- rhombohedral MgPd4Sc2Sn(11-20) [R-3m], 4.6-Å-thick slab: hybrid DFT (HSE06) (remark: doubtful) density of electronic states g(E) within roughly 0.2 eV on either side of the Fermi level 0.377 states/eV per atom
- tetragonal Cu2Pt3(110) [P4/m], 8.6-Å-thick slab: rev-vdW-DF2 density of electronic states g(E) within roughly 0.2 eV on either side of the Fermi level 1.019 states/eV per atom